Calculated properties

r2SCAN gives CsCl-type InLa (Pm-3m) (on the lattice of MgLa) a C44 of 37.96 GPa, a Poisson's ratio (Voigt–Reuss–Hill average) of 0.307, a longitudinal wave velocity of the polycrystalline aggregate of 3.401 km/s, a transverse sound velocity v_t of the polycrystalline aggregate of 1.793 km/s and a Debye temperature from elastic constants of 189.0 K.
MACE-MPA-0 (machine-learned potential) gives CaZnOTe (P63mc) a C44 of 17.39 GPa, a Poisson's ratio (Voigt–Reuss–Hill average) of 0.301, a longitudinal wave velocity of the polycrystalline aggregate of 4.069 km/s, a transverse sound velocity v_t of the polycrystalline aggregate of 2.172 km/s and a Debye temperature from elastic constants of 258.3 K.